Simulation summary

A Zr–Zr defect pair (Zr_{Si}–Zr_{Si}) in alpha-quartz SiO2 (charge -1, spin 1/2, about C1 symmetry, nucleus: Si with 4 O at 1.58 to 1.63 Å, 5.15 Å from the atom with the most spin) was studied in HSE06 (remark: a lower, rearranged state exists; the isotropic part lacks core polarization), where its isotropic HFCC of ²⁹Si equals -9.63 MHz and its anisotropic ²⁹Si hyperfine constant b (A∥ = a + 2b) equals -0.78 MHz.
An In atom (with a share of the trapped electrons; neighbours O at 2.21, 2.23, 2.26, 2.26 and 2.53 Å; nearest metal In at 3.12 Å; 1.76 Å from the defect) at an O vacancy (charge 0; the missing O was bonded to 4 In; nearest metals In at 1.8 Å, In at 1.9 Å, In at 2.2 Å, In at 2.9 Å and In at 3.5 Å) in non-crystalline In2O3 was studied in r²SCAN (remark: a learned potential made the glass; it may ionize in a larger cell), where its sphere-projected s population difference for the same atom (defective minus defect-free) equals 0.10.
RuO4 on OH/H-terminated Ge(100)-(2×1), one of each per dimer, with the OH groups all on one side of the dimer row (coverage 0.78 per nm², reacted: RuO4H (with H from the surface, on Ge)) was studied in HSE06-D3//r²SCAN+rVV10 (remark: not checked against measurements; other products may be lower), where its adsorption energy of the reacted state relative to the gas-phase molecule (negative if exothermic) equals -4.86 eV.
Within rev-vdW-DF2, the surface step H2* + Cl* → HCl* + H* on an Mo(321) slab carrying 7.2 preadsorbed Cl atoms per nm² (1.11 nm² cell) (remark: this method missed its lab check on clean surfaces' barriers; the barrier may be too high, as the path starts above the reactants' lowest state) is found to have an activation energy Ea (reference: reactants adsorbed separately) of 1.64 eV and a transition-state energy relative to the separately adsorbed products of 0.56 eV.
A vacancy–Ge defect pair (v_{Y}–Ge_{Y}) in bixbyite Y2O3 (charge -1, spin 1/2, on the Y site with 6 O at a mean 2.28 Å and the Y site with 6 O at a mean 2.28 Å, about C1 symmetry) was studied in HSE06 (remark: this charge is never the stable one), where its net spin magnetization summed over all Ge sites equals 0.00 electrons, its net spin magnetization summed over all O sites equals 1.02 electrons and its net spin magnetization summed over all Y sites equals -0.02 electrons.
The recoil ejection of H from the surface of H-passivated Si(110) (initially one H per top-layer Si) with HF added at a coverage of 4.8 nm⁻² (kick along the outward normal to the H atom, which has 1 H-Si bond to the surface and lies 0.05 Å below the highest atom, 1.25 nm² cell at 0 K, one trajectory after a recoil of 4.338 eV) was studied in r²SCAN molecular dynamics, where its H rise (t = 1.93 fs) equals 0.54 Å, its H rise (t = 4.21 fs) equals 1.06 Å, its H rise (t = 7.24 fs) equals 1.55 Å, its H rise (t = 11.22 fs) equals 2.00 Å and its H rise (t = 17.9 fs) equals 2.54 Å.
An O atom (neighbours Zn at 1.97 Å (which has 4 O), Zn at 2.00 Å (3 O), Zn at 2.06 Å (4 O), Zn at 2.16 Å (4 O); 1.76 Å from the defect) at an O vacancy holding one H (charge -1; as H on metal; the missing O was bonded to 1 Ga and 3 Zn; nearest metals Ga at 1.7 Å, Zn at 1.8 Å, Zn at 2.3 Å, Zn at 2.6 Å and Zn at 3.1 Å) in amorphous GaZnO_x (Ga/Zn = 1/5) was studied in HSE06 ΔSCF on r²SCAN geometries (remark: not checked against measurements; a learned potential made the glass; it may ionize in a larger cell; metals trap two of the electrons, and in HSE06 such forms are almost never as stable as charge +1; without the cell's charged background, about 0.2 eV higher per unit of positive charge), where its oxygen 1s core-level binding energy minus its mean value in the film without defects equals -0.93 eV.
Within harmonic transition-state theory on RPBE//rev-vdW-DF2, the reaction MoF* → Mo* + F* on Si-terminated Mo3Si(110) precovered with 14.8 Si per nm² (1.35 nm² cell) (remark: the surface itself rearranges; the layer rearranges into a higher form than its reference, and a lower one may exist; an adsorbed state may be short-lived; the layer has a lower arrangement that the search missed; the barrier may be too high, as the path starts above the reactants' lowest state; the saddle has no imaginary mode on a rigid slab; a lower path, on which other bonds change too, may exist) is found to have a base-10 logarithm of the per-site reverse rate constant in s⁻¹ at 300 °C and unit coverages of 5.3.